Calculated properties

When W(110) surface under thermal ALD of W with WBr5, NH3 and H2 supplied in turn (doses: 10 Pa for 2 s then 100 Pa for 10 s then 100 Pa for 10 s, with 5 s purges) is calculated with a mean-field microkinetic model on rev-vdW-DF2 (worse than guessing on published processes) (remark: this model missed its lab check; depends on steps whose barriers are unknown; saturation is unsure, as dense layers rebuild the surface; no growth of W; that may be false, as this functional puts deposition too far uphill), the net growth per cycle (GPC) of W at 100 °C is 0.00 atoms/nm², the net growth per cycle (GPC) of W at 200 °C is 0.00 atoms/nm² and the net growth per cycle (GPC) of W at 300 °C is 0.00 atoms/nm².